Computed values

MoNbTaB₆ [P6̄m2, #187]
functional: r²SCAN
volume: 9.1 Å³ per atom

Hg₂NbTi₃C₂ [P3m1, #156]
functional: r²SCAN
volume: 15.0 Å³ per atom

TcRe₂C [P3̄m1, #164]
functional: PBE
volume: 12.4 Å³ per atom

CuV₂O₆ (copper metavanadate) [P1̄, #2]
functional: r2SCAN+U
volume: 12.3 Å³ per atom

Mg3CuAu2Al3 [P-62m]
functional: r²SCAN
volume: 16.9 Å³ per atom

Mn2Fe7Co8B2 [Cmmm]
functional: PBE
volume: 10.8 Å³ per atom

CoK₂O₃ [Cmce, #64]
functional: r2SCAN+U
volume: 16.9 Å³ per atom

CrRbBr₃ [P2₁/c, #14]
functional: r2SCAN+rVV10
volume: 29.7 Å³ per atom